DFT results

nickel palladium silicide (Ni<sub>2</sub>PdSi<sub>4</sub>) (space group Cm, No. 8) was studied in r2SCAN, where its volume equals 13.7 Å³ per atom.